First-principles data

## clean monoclinic HfO2(-111) surface, O atom (bonded to C and Si, and to Hf of the surface) of intact adsorbed SiMe3(OMe), adsorption density 0.76 nm⁻²
r2SCAN on r2SCAN+rVV10 geometries results
Bader charge of O (ground state): -1.38 e
Bader charge of O (with the core hole, counting its charge): -0.81 e
adsorbate's gain of Bader electrons with the core hole (which overstates the charge transfer): 0.13